Calculated properties

| compound | space group | case | theory | remark | result |
|---|---|---|---|---|---|
| MgScS2 | R-3m | - | DFT-PBEsol | - | θ_D from the mean sound velocity 540.0 K |
| K₃Ta₂PbO₉ (potassium tantalum lead oxide) | P3̄m1 | Ba_K (site 1 of 2), 1 out of 6 | vdW-DF-cx | - | electronic density of states near the Fermi level (within about 0.4 eV) 0.346 states/eV per atom |
| HfZrSnS₆ (hafnium zirconium tin sulfide) | - | nanosheet | BLYP | - | computed maximum gap around the Fermi energy 0.815 eV; computed HOMO-LUMO energy gap ΔE_HL 0.815 eV |
| BaSnZnSb₂ (barium tin zinc antimonide) | Cc | neutral V_Ba, 30-atom simulation cell | DFT-PBEsol | doubtful | electronic density of states near the Fermi level (within about 0.4 eV) 0.213 states/eV per atom |
| AlBrI₂ | Cm | neutral V_Br, 36-atom simulation cell | r2SCAN+D3(BJ) | - | net spin magnetic moment per cell 1 Bohr magnetons; maximum site-projected spin moment 0.324 Bohr magnetons |
| intermetallic LaPd₉In₂ | P4/mmm | Mg_In, 1 out of 4 | DFT-r2SCAN | - | unit cell dimension a 4.102 angstrom; lattice parameter c 11.95 angstrom; mean dopant–neighbour distance over the 12 closest atoms 2.825 angstrom; lattice volume change on a per-atom basis -0.707 % |
| intermetallic FePd₇ | Fm3̄m | neutral V_Fe, 32-atom simulation cell, Fe-rich chemical potentials | DFT-r2SCAN | - | E_form 1.37 eV |
| intermetallic Ba₂MgAg₂ | P4/mbm | - | DFT-r2SCAN | - | electronic density of states near the Fermi level (within about 0.4 eV) 0.699 states/eV per atom |
| intermetallic Ca₃Pd₂Au | Cmmm | - | r2SCAN+SOC | - | volume per atom 22.1 Å3/atom |
| Ni3Se4O10Cl2 | C2/m | Sb substituting for Se, 1 in 8 | r2SCAN+rVV10 | not the ground state; doubtful: it includes the strain energy of another functional's geometry | substitutional energy -0.26 eV |
| intermetallic Co₆LiZnGa₄ | I4/mmm | - | DFT-r2SCAN | - | bulk modulus 174 GPa |
| V3Mo2Rh | P4/mmm | - | DFT-HSE06 | doubtful: it includes the strain energy of another functional's geometry | heat of formation -0.27 eV per atom |
| ordered Ge₀.₁₂₅Si₀.₈₇₅ | R3̄m | (0001) biaxial strain ε = +0.8% (a {111} plane of the underlying cubic structure) | GFN1-xTB (tight binding) | - | electronic density of states near the Fermi level (within about 0.4 eV) 0.723 states/eV per atom |
| ordered In₀.₂₅Ga₀.₇₅P₀.₂₅As₀.₇₅ | R3m | - | HSEsol+SOC | - | computed min. direct gap 0.620 eV |
| Ti₂RuCoSi₂ (titanium ruthenium cobalt silicide) | Pmn2₁ | - | BEEF-vdW | doubtful: it includes the strain energy of another functional's geometry | heat of formation -0.76 eV per atom |
| HfZrN2 | P-6m2 | (11-20) surface, 6.3 Å film | optB88-vdW | - | work function Φ 3.94 eV |
| intermetallic Mg₃Y₂Sc | P4/mmm | (110) face, 7.8 Å thick film | DFT (LDA) | - | computed bandgap energy 0.00 eV |
| WMo₂S₃Se₃ | P3m1 | neutral S_Mo (next to 3 S and 3 Se), 36-atom cell, μ_i = μ_i(pure element) | r2SCAN+D3(BJ) | - | E_form 6.13 eV |
| NiGe | P6/mmm | (10-10) surface, 10.0 Å film | DFT-r2SCAN | - | surface energy σ 1.43 J m⁻² |
| intermetallic Fe₂Pt₂Ni₃ | C2/m | (100) face, 12.2 Å thick film | DFT-r2SCAN | doubtful: it includes the strain energy of another functional's geometry | surface energy σ 2.36 J m⁻² |
| TaMnTe₂ (tantalum manganese telluride) | - | neutral V_Te (4-fold site) in a sheet, 32-atom simulation cell | DFT-PBEsol | - | electronic density of states near the Fermi level (within about 0.4 eV) 0.681 states/eV per atom; spin polarization P close to the Fermi level 6.44 %; net spin magnetic moment per cell 2.864 Bohr magnetons; maximum site-projected spin moment 2.212 Bohr magnetons |
| Ca₃Ga₄Si₂ (calcium gallium silicide) | - | (110) surface slab, film thickness ~8 Å, plane indexed on the ordered lattice | DFT-r2SCAN | - | computed bandgap energy 0.00 eV |
| L10 CoPt | P4/mmm | Lu_Pt, 1 out of 16 | mBEEF | - | electronic density of states near the Fermi level (within about 0.4 eV) 0.835 states/eV per atom; spin polarization P close to the Fermi level -59.04 %; net spin magnetic moment per cell 36.1 Bohr magnetons; maximum site-projected spin moment 2.128 Bohr magnetons |
| Pb₄SnS₃Se₂ | Imm2 | (010) face, 11.9 Å thick film | DFT-PBEsol | - | EA 3.50 eV |